With r2SCAN meta-GGA, we obtain for TaVMo14 in Cmmm a Fermi-level density of states g(E$_F$) in the presence of SOC of 0.48 per eV per atom.
Calculations on Y$_2$HgI$_2$ in R$\bar{3}$m with r²SCAN+rVV10 yield a Fermi-level density of states g(E$_F$) in the presence of SOC of 0.30 per eV per atom.
With r²SCAN+rVV10, we obtain for Ba$_2$MnPd$_3$Sb$_4$ in P$\bar{4}$m2 a Fermi-level density of states g(E$_F$) in the presence of SOC of 0.38 per eV per atom.
Calculations on Co$_3$Ir$_7$ in C2/m with r2SCAN meta-GGA yield a Fermi-level density of states g(E$_F$) in the presence of SOC of 0.99 per eV per atom and an atomisation energy per atom including spin-orbit effects of 5.83 eV atom⁻¹.
With r2SCAN meta-GGA, we obtain for La$_2$IrAgGa in P2$_1$/m a Fermi-level density of states g(E$_F$) in the presence of SOC of 0.70 per eV per atom.
Calculations on FeNi12Sb3 in P4/mmm with r2SCAN meta-GGA yield a Fermi-level density of states g(E$_F$) in the presence of SOC of 0.88 per eV per atom.
Calculations on Mg2Pt3Zn2 in C2/m with r2SCAN meta-GGA yield a Fermi-level density of states g(E$_F$) in the presence of SOC of 0.28 per eV per atom and an atomisation energy per atom including spin-orbit effects of 3.74 eV atom⁻¹.
Calculations on Y$_2$Ni$_4$CuSb$_3$ in P$\bar{4}$m2 with r2SCAN meta-GGA yield a Fermi-level density of states g(E$_F$) in the presence of SOC of 0.52 per eV per atom.
Calculations on Tl$_4$OTe in P2$_1$/m with r²SCAN+rVV10 yield a Fermi-level density of states g(E$_F$) in the presence of SOC of 0.02 per eV per atom.
Calculations on BaHfPt in P4/nmm with r2SCAN meta-GGA yield a Fermi-level density of states g(E$_F$) in the presence of SOC of 1.02 per eV per atom.
Calculations on Sc2RhPt9 in P4/mmm with r2SCAN meta-GGA yield a Fermi-level density of states g(E$_F$) in the presence of SOC of 0.95 per eV per atom and an atomisation energy per atom including spin-orbit effects of 5.67 eV atom⁻¹.
With r2SCAN meta-GGA, we obtain for PbGeSbO$_6$ in P$\bar{3}$1c a Fermi-level density of states g(E$_F$) in the presence of SOC of 0.24 per eV per atom.
With r²SCAN+rVV10, we obtain for Y$_4$PTe$_3$ in I4/mmm a Fermi-level density of states g(E$_F$) in the presence of SOC of 0.39 per eV per atom.
Calculations on Ba$_2$SrPd$_4$Sn$_3$ in P$\bar{4}$m2 with r2SCAN meta-GGA yield a Fermi-level density of states g(E$_F$) in the presence of SOC of 0.58 per eV per atom.
With r2SCAN meta-GGA, we obtain for ScZrNiIr in F$\bar{4}$3m a Fermi-level density of states g(E$_F$) in the presence of SOC of 0.69 per eV per atom and an atomisation energy per atom including spin-orbit effects of 5.88 eV atom⁻¹.
Calculations on Li$_2$PdPb$_2$ in Fddd with r2SCAN meta-GGA yield a Fermi-level density of states g(E$_F$) in the presence of SOC of 0.37 per eV per atom.
Calculations on ordered LiHg$_{0.2}$Cd$_{0.8}$ in P4/mmm with r2SCAN meta-GGA yield a Fermi-level density of states g(E$_F$) in the presence of SOC of 0.31 per eV per atom.
With r2SCAN meta-GGA, we obtain for Hf$_2$Ti$_3$Bi$_2$ in C2/m a Fermi-level density of states g(E$_F$) in the presence of SOC of 0.50 per eV per atom.
Calculations on ScZrPt$_4$Si$_2$ in Amm2 with r2SCAN meta-GGA yield a Fermi-level density of states g(E$_F$) in the presence of SOC of 0.29 per eV per atom and an atomisation energy per atom including spin-orbit effects of 6.10 eV atom⁻¹.
Calculations on Pd$_6$CuSb$_2$ in C2/m with r2SCAN meta-GGA yield a Fermi-level density of states g(E$_F$) in the presence of SOC of 0.38 per eV per atom.
With r²SCAN+rVV10, we obtain for Ba$_2$NiUS$_5$ in Cmc2$_1$ a Fermi-level density of states g(E$_F$) in the presence of SOC of 0.29 per eV per atom.
Calculations on LaY2MgAu4 in R-3m with r2SCAN meta-GGA yield a Fermi-level density of states g(E$_F$) in the presence of SOC of 0.63 per eV per atom.
With r2SCAN meta-GGA, we obtain for Hf2TaC3 in Pnma a Fermi-level density of states g(E$_F$) in the presence of SOC of 0.22 per eV per atom and an atomisation energy per atom including spin-orbit effects of 8.05 eV atom⁻¹.
With r²SCAN+rVV10, we obtain for DyPaPo4 in Imm2 (remark: 4f levels left out) a Fermi-level density of states g(E$_F$) in the presence of SOC of 0.29 per eV per atom.